Simulation summary

crystal & space group & system & theory & remark & surface energy σ [J/m2] & lab value \\
\hline
ordered Al0.25Ga0.75As & Cm, #8 & (010) slab, 7.9 Å thick & GGA-PBEsol & doubtful: it includes the strain energy of another functional's geometry & 0.66 & - \\
Cl2ILi3 & I4/mmm, #139 & (100) slab, 9.7 Å thick & DFT-LDA & doubtful: the cell's symmetry or starting geometry may have kept it from a lower structure & 0.28 & - \\
3C-Ag & - & (111) slab, 21.1 Å thick & r²SCAN+SOC & - & 0.95 & Ag (Fm-3m): mean surface energy = 1.14 J/m² (crystal-vapour) \\
AlCo2Fe3 & P4/mmm, #123 & (110) slab, 3.9 Å thick & GGA-PBE & doubtful: it includes the strain energy of another functional's geometry & 1.98 & - \\
AgAsSr & P63/mmc, #194 & (11-20) slab, 8.9 Å thick & GGA-PBE & doubtful: it includes the strain energy of another functional's geometry & 0.77 & - \\
GaInPSb & P3m1, #156 & (11-20) slab, 6.4 Å thick & GGA-PBE & - & 0.26 & - \\
CdZnSSe & P3m1 & (11-20) surface, 8.2 Å film & MACE-MPA-0 (machine-learned potential) & - & 0.28 & - \\
YSc4N5 & I4/m & (001) surface, 4.6 Å film & r²SCAN & - & 1.19 & - \\
BaPtSi3 & I4mm & (100) surface, 4.4 Å film & PET-OMAD-S (machine-learned potential) & - & 0.84 & - \\
Li4Cl3Br & R-3m & (11-20) surface, 7.4 Å film & GGA-PBEsol & - & 0.42 & - \\
MoNTa & P4/nmm, #129 & (100) slab, 4.6 Å thick & PET-MAD-S 1.6 (machine-learned potential) & - & 3.41 & - \\
Cu2Rh & I4/mmm, #139 & (001) slab, 10.9 Å thick & PW91 & doubtful: it includes the strain energy of another functional's geometry & 1.56 & - \\
zincblende CdTe & F-43m, #216 & (110) slab, 11.3 Å thick & PET-OMat-S (machine-learned potential) & - & 0.19 & - \\
ZrNiSi2 & Pmn21 & (100) surface, 3.9 Å film & GGA-PBEsol & - & 1.71 & - \\
CGe2Si & P3m1, #156 & (11-20) slab, 3.6 Å thick & GGA-PBE & - & 0.51 & - \\
Cu & Fm-3m & (311) surface, 12.8 Å film & DFT-LDA & - & 2.10 & Cu (Fm-3m): mean surface energy = 1.65 J/m² \\